DFT results

Task: estimate the rev-vdW-DF2 result for B2S2O9 (C2) (+1.5% biaxial strain in the (001) plane, other dimensions held).
Answer: elastic strain energy 1.951 meV per atom and mean in-plane stress (negative in compression) 2.574 GPa

Q: What does DFT-LDA give for Mg2ZnO3 (I4/mmm) (+0.5% biaxial strain in the (100) plane)?
A: The elastic strain energy is 0.538 meV per atom and the mean in-plane stress (negative in compression) is 1.853 GPa.

Task: estimate the Stillinger-Weber (force field) result for Cd5Zn2Se2Te5 (R3m) (+2.4% uniaxial strain along [0001], other dimensions held).
Answer: elastic strain energy 4.507 meV per atom and longitudinal stress in uniaxial tension (+) or compression (−) 1.965 GPa

Task: estimate the SevenNet-0 (machine-learned potential) result for HfAl2F8 (C2/m) (+2% biaxial strain in the (010) plane).
Answer: elastic strain energy 4.420 meV per atom and mean in-plane stress (negative in compression) 2.465 GPa